{"compound": "Bi2TeO6", "space_group": "P21/c", "method": "DFT-r2SCAN", "ε(0)": 14.1, "measured": "Bi2TeO6 (phase not stated): static permittivity = 56 (ceramic, sintered in oxygen, microwave frequency)"}
{"compound": "tetragonal Cu2HgSiS4", "space_group": "No. 121", "system": "holes", "method": "HSE06 + SOC", "Seebeck coefficient at 300 K and a carrier concentration of 1e+18 cm⁻³ [uV/K]": 606, "Seebeck coefficient at 300 K and a carrier concentration of 1e+19 cm⁻³ [uV/K]": 411, "Seebeck coefficient at 300 K and a carrier concentration of 1e+20 cm⁻³ [uV/K]": 230, "Seebeck coefficient at 300 K and a carrier concentration of 1e+21 cm⁻³ [uV/K]": 87}